Computed values

- aluminum on the zirconium site near the interface of a-ZrO2 on a-Al2O3, layer: amorphous ZrO2, distance from interface 1: 1.3 Å, bonded atoms: 7 O: TASK (remark: one site in one model; a metastable level in HSE06; the glass itself may hold the carrier; not converged with the cell's size; the same calculation in HSE06 missed its lab check) (0/-1) charge transition level above the a-ZrO2 VBM 0.06 eV